Computed values

When Hf₂ZrSnS₈ [Pm] is calculated with vdW-DF-C09, the average electron effective mass is 0.42 m0.
When the (11-20) surface of BaSbAsO6 [P312] (10.3 Å film) is calculated with DFT (LDA) (remark: doubtful: it includes the strain energy of another functional's geometry), the surface energy γ is 1.13 J m-2.